Computed values

KTaSi2O7 (P4/mbm) was studied in r²SCAN, where its magnetic moment equals 0.00 Bohr magnetons per atom.
Within r²SCAN, the (100) surface of Co8Ge (I4/mmm) is found to have a workfunction of 4.67 eV.
BaInI2F (P4/nmm) was studied in optB86b-vdW, where its density ρ equals 5.31 g/cm^3 and its energy relative to competing phases equals 27 meV per atom.
Within HSE, AgAsO3 (F-43m) is found to have a calculated direct gap E_g^dir of 1.30 eV and a calculated band gap including spin-orbit coupling of 1.06 eV.
Within r²SCAN, ErMgNi(10-10) (P-62m) (treated as non-magnetic) is found to have a workfunction of 3.18 eV.
Within HSE, RbGaSe3 (P21/c) is found to have a calculated direct gap E_g^dir of 2.63 eV.
BaLa2O4 (Fd-3m) was studied in HSE, where its calculated VBM–CBM gap equals 4.83 eV.
Ta7WSi16 (P222) was studied in r²SCAN, where its density ρ equals 9.09 g/cm^3, its energy relative to competing phases equals 49 meV per atom and its total DOS at the Fermi energy equals 0.23 per eV per atom.
The (10-1) surface of Tl2Nb4O11 (C2/c) was studied in band alignment (HSE06, as a correction to r2SCAN+rVV10) (remark: a learned potential puts a cut that couldn't be used 0.08 J/m² lower), where its energy difference E_C − E(H⁺/H₂) at pH 7 (HSE06, vacuum scale) equals 0.04 eV, its VBM offset below the O₂/H₂O redox level at pH 7 (HSE06) equals 1.19 eV and its min(HER margin, OER margin) at pH = 7 (HSE06, most stable surface) equals 0.04 eV.
Within r²SCAN, Ni6B5 (Cmcm) is found to have a modulus of elasticity in shear of 97 GPa and a modulus of elasticity in tension of 259 GPa.
TlBa2F7 (P21/c) was studied in r²SCAN, where its V/N equals 16.5 Å3/atom.
Within r²SCAN, beta-HfB2O5(0 1 0) is found to have a γ_surf of 1.26 J/m^2.